When trigonal Nb<sub>3</sub>WTa<sub>2</sub>C<sub>3</sub>N<sub>3</sub> (P31m) is calculated with DFT-PBEsol, the formation energy from the elements is -0.86 eV/atom.
When rhombohedral SbCrO<sub>3</sub> (R32) is calculated with PBE+U, the maximum spin magnetic moment on a single atom is 3.006 μB.
We ran HSE06@PBE on the (1 0 0) facet of tetragonal Cd<sub>3</sub>STe<sub>2</sub> (I-4m2) (t<sub>film</sub> = 6.8 Å) and found that its calculated smallest valence-to-conduction band gap at the same k-point is 1.860 eV.
We ran DFT-PBE on the (0 0 1) facet of rock-salt LuS (Fm-3m) (t<sub>film</sub> = 8.0 Å) and found that its DOS within ~0.2 eV of E<sub>F</sub> is 0.299 states/eV per atom.
We ran DFT-PBE on VWN2 (Imm2) and found that its bulk modulus is 356 GPa.
When a neutral vacant titanium site (VTi) in trigonal NbTaTiC<sub>3</sub> (P3m1) (24-atom cell, chemical potentials of the pure elements) is calculated with DFT-PBE, the defect formation enthalpy ΔH<sub>f</sub> is 6.30 eV.
We ran DFT-PBE on the (10-10) facet of trigonal Ti<sub>3</sub>CN<sub>2</sub> (P-3m1) (t<sub>film</sub> = 7.9 Å) and found that its electron work function is 3.89 eV.
When triclinic NbTaY<sub>2</sub>O<sub>7</sub>N (P1) (intermediate pair) is calculated with DFT-r2SCAN, the cell spin magnetic moment is 2 μB and the maximum spin magnetic moment on a single atom is 1.254 μB.
We ran MACE-MPA-0 (machine-learned potential) on neutral interstitial lithium (Li<sub>i</sub>) in tetragonal Ti<sub>2</sub>PbBaO<sub>6</sub> (I4mm) (30-atom cell, chemical potentials of the pure elements) (remark: doubtful: it relaxed to a cell whose proportions differ from the given one's by over 8%) and found that its defect formation enthalpy ΔH<sub>f</sub> is -0.61 eV.
We ran DFT-PBE on tetragonal Mg<sub>4</sub>P<sub>2</sub>Se (P4/mmm) and found that its lattice parameter a is 5.372 Å and its c-axis lattice parameter is 5.264 Å.
We ran RPBE on the (10-10) facet of trigonal CuCo (P-3m1) (t<sub>film</sub> = 4.4 Å) and found that its magnetic moment is 0.87 μB/atom.
We ran DFT-HSE06 on trigonal Al<sub>2</sub>GaSb<sub>3</sub> (P3m1) and found that its calculated E<sub>gap</sub> is 1.28 eV.
We ran DFT-PBEsol on the (11-20) facet of rhombohedral In<sub>4</sub>NPAs<sub>2</sub> (R3m) (t<sub>film</sub> = 10.2 Å) and found that its average nearest-neighbor distance ⟨d<sub>NN</sub>⟩ is 2.413 Å, its film thickness t from the outermost nuclear positions is 9.261 Å and its shortest interatomic contact is 2.073 Å.
We ran DFT-PBEsol on a neutral vacant carbon site (VC) in rhombohedral Zr<sub>3</sub>CN (R32) (30 atoms per supercell) and found that its average outward breathing displacement of the defect's nearest neighbours is 0.051 Å and its maximum host-atom displacement Δr<sub>max</sub> is 0.094 Å.
We ran DFT-r2SCAN on the (0 1 0) facet of triclinic MgSi (P-1) (t<sub>film</sub> = 11.5 Å) and found that its electron work function is 3.15 eV.
We ran optB88-vdW on a neutral Ti vacancy (site 2 of 2) in NbTi3O8 (Cmmm) (24-atom cell, from the pure elements) (remark: doubtful: it includes the strain energy of another functional's geometry) and found that its defect formation enthalpy ΔH<sub>f</sub> is 9.45 eV.
We ran SCAN on a silicon-for-gallium substitution (SiGa) in CsCl-type GaIr (Pm-3m) (1 out of 16) and found that its calculated highest occupied to lowest unoccupied eigenvalue gap is 0.000 eV.
We ran HSE06@PBE on the (111) surface of vacancy-ordered double perovskite Rb2SnBr6 (Fm-3m) (12.3 Å film) and found that its conduction band minimum below the vacuum level is 4.58 eV.
When a neutral Te-on-In antisite in a sheet of GeIn2Te4 (28-atom cell) is calculated with DFT (LDA), the DOS within ~0.4 eV of E<sub>F</sub> is 0.286 states/eV per atom.
We ran r2SCAN+D3(BJ) on the (10-10) facet of trigonal SnMg<sub>2</sub>S<sub>3</sub> (P-3m1) (t<sub>film</sub> = 13.1 Å) and found that its E<sub>vac</sub> − E<sub>VBM</sub> is 4.20 eV.
We ran PET-OMAD-S (machine-learned potential) on the (0 0 1) facet of cubic AlN (Fm-3m) (t<sub>film</sub> = 6.1 Å) and found that its E<sub>surf</sub> is 1.50 J m-2.
We ran r2SCAN+rVV10 on the (0 0 1) facet of cubic RuFe (Fd-3m) (t<sub>film</sub> = 3.7 Å) (remark: not the ground state; doubtful: it includes the strain energy of another functional's geometry) and found that its E<sub>surf</sub> is 2.87 J m-2.
We ran vdW-DF on the (11-20) surface of AlZr (P-6m2) (9.2 Å film) and found that its electron work function is 2.76 eV.
When RuNiAl2 (P4/mmm) is calculated with DFT-PBEsol, the formation energy from the elements is -0.69 eV/atom.